We ran PET-MAD-S 1.6 (machine-learned potential) on Hf<sub>2</sub>PdSb<sub>3</sub> (space group P-4m2) and found that its atomic volume is 22.2 Å³/atom.

We ran DFT (r2SCAN) on NiPdTi<sub>4</sub> (space group P4/mmm) and found that its atomic volume is 15.2 Å³/atom.

When IrNaS<sub>2</sub> (space group P-3m1) is calculated with HISS, the atomic volume is 17.8 Å³/atom.

We ran hybrid DFT (HSE06) on BaGaGeSr (space group Amm2) and found that its atomic volume is 32.8 Å³/atom.

We ran r2SCAN+rVV10 on Cd<sub>3</sub>Se<sub>2</sub>Sn<sub>2</sub>Te<sub>3</sub> (space group R3m) and found that its atomic volume is 27.1 Å³/atom.

When KCl2 (space group C2/m) is calculated with hybrid DFT (HSE06), the atomic volume is 33.8 Å³/atom.

When BaBr<sub>3</sub>Cs (space group Pnma) is calculated with PET-OMat-S (machine-learned potential), the atomic volume is 43.5 Å³/atom.

We ran DFT (PBEsol) on AlN<sub>6</sub>Sc<sub>5</sub> (space group P2/m) and found that its atomic volume is 10.7 Å³/atom.